Within vdW-DF, BaAg5 [F-43m] is found to have a density of states within about 0.2 eV of the Fermi level of 0.656 states/eV per atom.
SrIrZn2 [R3m, no. 160] (under biaxial strain of -4.5% in the (0001) plane) was studied in DFT-HSE06, where its density of states within about 0.2 eV of the Fermi level equals 0.279 states/eV per atom, its mean Fermi velocity equals 5.525 10⁵ m/s, its energy relative to the unstrained cell equals 62.54 meV/atom and its mean in-plane stress, positive in tension equals -9.702 GPa.
Pd3AuZn4 [P4/mmm, no. 123] was studied in DFT (LDA), where its density of states within about 0.2 eV of the Fermi level equals 0.238 states/eV per atom.
Within r2SCAN+SOC, Zr3Cu2 [I4/mmm, no. 139] (external pressure of 4 GPa) is found to have a density of states within about 0.2 eV of the Fermi level of 0.711 states/eV per atom.
Within r2SCAN-L, NbAg3 [P4/nmm, no. 129] is found to have a density of states within about 0.2 eV of the Fermi level of 0.577 states/eV per atom.
Within vdW-DF3-opt1, CoGaSn [F-43m, no. 216] is found to have a density of states within about 0.2 eV of the Fermi level of 0.666 states/eV per atom and a mean Fermi velocity of 6.075 10⁵ m/s.
When Mn2P (hexagonal, P-62m) is measured, the ordered moment is 1.68 μB (for Mn, 4.2 K, Mn II site). Within PBEsol+SOC, dimanganese phosphide [P4/nmm, no. 129] (remark: not the ground state) is found to have a density of states within about 0.2 eV of the Fermi level of 0.953 states/eV per atom, a largest spin moment on one atom of 2.198 μB and a largest orbital moment on one atom, in size of 0.019 μB.
Zn3Al2 [I4/mmm] was studied in DFT-PBEsol, where its density of states within about 0.2 eV of the Fermi level equals 0.274 states/eV per atom, its Drude plasma energy (mean over directions) equals 10.90 eV, its Drude plasma energy (in the basal plane) equals 11.09 eV, its Drude plasma energy (along c) equals 10.52 eV, its resistivity times mean free path, ρλ (mean over directions) equals 6.494 10⁻¹⁶ Ω m² and its resistivity times mean free path, ρλ (in the basal plane) equals 6.292 10⁻¹⁶ Ω m².
Within AM05, TiNb2CN2 [Cm, no. 8] is found to have a density of states within about 0.2 eV of the Fermi level of 0.625 states/eV per atom.
Within r2SCAN+D3(BJ)+SOC, CaAl3Au4 [P4/mmm, no. 123] (lattice fixed to that of CaMg3Au4) is found to have a density of states within about 0.2 eV of the Fermi level of 0.327 states/eV per atom.
Within DFT-PBEsol, monoclinic tungsten diphosphide (strained +3.6% in shear between [100] and [010]) is found to have a density of states within about 0.2 eV of the Fermi level of 0.273 states/eV per atom, a Drude plasma energy (mean over directions) of 2.786 eV, a resistivity times mean free path, ρλ (mean over directions) of 28.48 10⁻¹⁶ Ω m², an energy relative to the unstrained cell of 6.981 meV/atom and a shear stress of 4.311 GPa.
Pt7Ga [Fm-3m, no. 225] was studied in PBEsol+SOC (remark: doubtful), where its density of states within about 0.2 eV of the Fermi level equals 1.108 states/eV per atom.
Within DFT-r2SCAN, Ti4Ga3Hg [I4/mmm, no. 139] (lattice fixed to that of Ti4Cu3Hg) is found to have a density of states within about 0.2 eV of the Fermi level of 0.630 states/eV per atom.
ZrTiAg [P4/mmm] (on the lattice of ZrTiCu) was studied in DFT-HSE06, where its density of states within about 0.2 eV of the Fermi level equals 0.321 states/eV per atom.
Within r2SCAN+SOC, Mg2La2Ag3AuAl2 [C2, no. 5] is found to have a density of states within about 0.2 eV of the Fermi level of 0.709 states/eV per atom.
TaRhCoCu [F-43m, no. 216] was studied in DFT-r2SCAN, where its density of states within about 0.2 eV of the Fermi level equals 0.271 states/eV per atom and its mean Fermi velocity equals 4.136 10⁵ m/s.